A Pt atom occupying a Sn lattice site (Pt_Sn) in rutile stannic oxide [P42/mnm] (charge 0, atom: Sn with 6 O at 2.05 to 2.07 Å, 3.2 Å from the defect) was studied in PBEsol ΔSCF on r2SCAN geometries (remark: such values missed their lab check, which had only other elements), where its binding-energy shift of the Sn 3d photoemission peak from its position in the defect-free material equals -0.10 eV.
Within r2SCAN+rVV10, an O vacancy near the interface of amorphous Al2O3 on bixbyite In2O3(001) (0.0 Å into the bixbyite In2O3 from interface 1, total charge 0, reaction: the O vacancy + H2 → 2 H on its cations) (remark: one path at one site in one model; not checked against measurements) is found to have an E_IS − E(site⁰) − E(H2, gas) of 0.16 eV, a saddle-point energy relative to the neutral site and H2 at infinite separation of 1.00 eV and a final-state energy on the reaction path, measured from the unreacted neutral site and isolated H2 of 0.05 eV.
Within r2SCAN on r2SCAN+rVV10 geometries, polar orthorhombic Pca2₁ HfO2 with Y on an Hf site paired with a vacant O site at the 180° domain wall on (010) (with the tetragonal pattern kept and the polar layers in register, charge +1, defect at (0, 0, 0) and (0.25, -0.25, -0.25) of the non-polar parent's cell, 3-fold O site, one defect per 53 Å² of wall, wall moving with oxygen staying in its cation tetrahedron) (remark: not checked against measurements) is found to have a total barrier to moving the same area of domain wall with no defect present of 0.282 eV.
monoclinic HfO2, space group P21/c (stress-free) was studied in r2SCAN+rVV10, where its average Bader charge of Hf equals 2.72 e and its average Bader charge of O equals -1.36 e.